Computed values

We ran r2SCAN meta-GGA on ordered PbSe0.5Te0.5 (Pmm2) and found that its lattice constant a is 4.488 Å, its lattice constant b is 6.368 Å and its lattice constant c is 4.586 Å.

We ran HSE06 hybrid DFT on NbCoPb (F-43m) and found that its lattice constant a is 5.978 Å, its density is 11.16 g/cm³, its mean distance to the nearest neighbour is 2.589 Å and its mean distance from Co to its 8 nearest neighbours is 2.589 Å.

We ran DFT (PBEsol) on S substituting for Se (site 1 of 2) in Ge5Se6 (C2/m) (16.7% S) and found that its lattice constant a is 6.601 Å, its lattice constant b is 11.38 Å, its lattice constant c is 6.677 Å, its mean distance from the doped site to its 5 nearest neighbours is 2.633 Å and its change in volume per atom is -1.605 %.

We ran r2SCAN meta-GGA on Cu_{Al} in Fe3Ni4Al (C2/m) (1/4 substitution) and found that its lattice constant a is 5.126 Å, its lattice constant b is 5.129 Å, its lattice constant c is 7.350 Å, its mean distance from the doped site to its 12 nearest neighbours is 2.498 Å and its change in volume per atom is -0.611 %.

We ran r2SCAN meta-GGA on Ca3Pd2Au (Cmmm) and found that its lattice constant a is 4.994 Å, its lattice constant b is 14.95 Å and its lattice constant c is 3.571 Å.

We ran r2SCAN meta-GGA on Nb_{Te} in Sc2MnTeO8 (Cmmm) (1/4 substitution) and found that its lattice constant a is 6.510 Å, its lattice constant b is 6.777 Å, its lattice constant c is 6.110 Å, its mean distance from the doped site to its 6 nearest neighbours is 1.993 Å and its change in volume per atom is 0.044 %.

When Ga_{Sb} in NiAs-type CoSb (1/16 substitution) is calculated with r2SCAN meta-GGA, the lattice constant a is 3.832 Å, the lattice constant c is 5.146 Å, the mean distance from the doped site to its 6 nearest neighbours is 2.532 Å and the change in volume per atom is -1.006 %.

When Li_{Zn} in MgTiZn2 (P4/mmm) (1/16 substitution) is calculated with r2SCAN meta-GGA, the lattice constant a is 4.395 Å, the lattice constant c is 3.313 Å, the mean distance from the doped site to its 14 nearest neighbours is 2.925 Å and the change in volume per atom is 0.393 %.